First-principles data

According to r2SCAN+rVV10, an O atom (in C9H21O3Ti; bonded to C and Ti, and to Mo of the surface) of reacted Ti(OiPr)4 (split into C9H21O3Ti (on Mo and O) and C3H7O (on Mo)) on Mo(110) surface with a 1/2 ML (2×1) oxygen overlayer in threefold sites (adsorbate coverage of 0.55 per nm²) (remark: other products may be lower) has a d(O–C) of 1.45 Å, a d(O–Ti) of 1.98 Å, a d(O–Mo_surf) of 2.16 Å and a Δz above the uppermost heavy atom of the adsorbate-free surface of 1.1 Å.

At the r2SCAN+rVV10 level, an O atom (bonded to C and Si; one of 3 alike) of intact adsorbed (3-aminopropyl)triethoxysilane on hydroxylated (1̄11) face of monoclinic-phase ZrO₂ bearing 4.5 bridging OH groups per square nanometer (adsorbate coverage of 0.75 per nm²) (remark: a bond of the surface opens) shows a d(O–C) of 1.43 Å, a d(O–Si) of 1.64 Å and a Δz above the uppermost heavy atom of the adsorbate-free surface of 4.7 Å.

According to r2SCAN+rVV10, an O atom (in CO; bonded to C) of the adsorbed product of the step Ni(CO)4 → Ni(CO)3* + CO* on adsorbate-free Rh(111) (adsorbate coverage of 1.01 per nm²) (remark: the product may have lower forms) has a d(O–C) of 1.18 Å and a Δz above the uppermost heavy atom of the adsorbate-free surface of 2.6 Å.

According to r2SCAN+rVV10, an O atom (bonded to C, and to In of the surface; accepting an H bond from O) of intact adsorbed acetylacetone (enol) on bare (111) surface of cubic bixbyite In₂O₃ (adsorbate coverage of 0.56 per nm²) (remark: at best metastable, as a reacted form is lower) has a d(O–C) of 1.35 Å, a d(O–In_surf) of 2.20 Å, a H···A distance as acceptor A in O–H···A of 1.48 Å and a Δz above the uppermost heavy atom of the adsorbate-free surface of 0.9 Å.

According to r2SCAN+rVV10, an O atom (bonded to C and Si, and to Hf of the surface; one of 2 alike) of intact adsorbed Si(OEt)4 on fluorinated monoclinic HfO₂(1̄11) with a surface F density of 18.3 × 10¹⁴ cm⁻² (adsorbate coverage of 0.76 per nm²) (remark: the surface is metastable, as it has a lower form; a bond of the surface opens) has a d(O–C) of 1.47 Å, a d(O–Si) of 1.66 Å, a d(O–Hf_surf) of 2.28 Å and a Δz above the uppermost heavy atom of the adsorbate-free surface of 1.8 Å.

According to r2SCAN+rVV10, an O atom (in C5H7CuO2; bonded to C and Cu; one of 2 alike) of the adsorbed product of the step O-H* + Cu(acac)2 → O-Cu(acac)* + Hacac on α-cristobalite SiO2(101) with 4.9 single silanols per nm² (coverage 0.61 per nm²) (remark: the product may have lower forms) has a d(O–C) of 1.27 Å, a d(O–Cu) of 1.85 Å and a Δz above the uppermost heavy atom of the adsorbate-free surface of 2.5 Å.

According to r2SCAN+rVV10, an O atom (in C9H21O3Ti; bonded to C and Ti; accepting an H bond from O; one of 3 alike) of the adsorbed product of the step O-H* + Ti(OiPr)4 → O-Ti(OiPr)3* + iPrOH on hydroxylated β-Ga2O3(010), with 5.8 terminal OH and 5.8 bridging OH per nm² (coverage 0.73 per nm²) (remark: the product may have lower forms) has a d(O–C) of 1.45 Å, a d(O–Ti) of 1.95 Å, a H···A distance as acceptor A in O–H···A of 2.07 Å and a Δz above the uppermost heavy atom of the adsorbate-free surface of -0.1 Å.

According to r2SCAN+rVV10, an O atom (bonded to C; one of 2 alike) of intact adsorbed Co(CO)3(NO) on Ir(111) surface with a 1/4 ML (2×2) oxygen overlayer in fcc hollow sites (adsorbate coverage of 0.98 per nm²) (remark: partly dissociated, with a bond stretched by over 18%; at best metastable, as a reacted form is lower) has a d(O–C) of 1.14 Å and a Δz above the uppermost heavy atom of the adsorbate-free surface of 2.5 Å.